Calculations on BaPtWO6 [P312] with DD-r2SCANH yield a calculated direct band gap of 3.977 eV. Calculations on B3P2Sb [P3m1] (+1% biaxial strain in the (0001) plane) with TASK yield a calculated direct band gap of 1.801 eV.